Calculated properties

At the DFT-r2SCAN level, P1 S3 V5 (Cm) shows a formation energy of -1.01 eV/atom.